First-principles data

r2SCAN ΔSCF on r2SCAN+rVV10 geometries gives a Mo atom (bonded to 6 F, and to O of the surface) of intact adsorbed MoF6 on hydroxylated (0001) surface of hexagonal La2O3 with 10.0 OH groups per nm² (surface coverage 0.83 nm⁻²) (remark: not checked against measurements; one of several forms of this termination; the surface is metastable, as it has a lower form; a bond of the surface opens; less sure for a transition metal in a compound) an initial-state contribution to the Mo 3d5/2 core-level shift relative to Mo bonded to 6 F in gas-phase MoF6 of -3.37 eV. r2SCAN ΔSCF on r2SCAN+rVV10 geometries gives a Mo atom (bonded to 6 F, and to O of the surface) of intact adsorbed MoF6 on (010)-oriented β-Ga2O3 with a hydroxylated surface (terminal OH: 5.8 × 10¹⁴ cm⁻², bridging OH: 5.8 × 10¹⁴ cm⁻²) (surface coverage 0.73 nm⁻²) (remark: not checked against measurements; at best metastable, as a reacted form is lower; a bond of the surface opens; less sure for a transition metal in a compound) an initial-state contribution to the Mo 3d5/2 core-level shift relative to Mo bonded to 6 F in gas-phase MoF6 of -0.99 eV.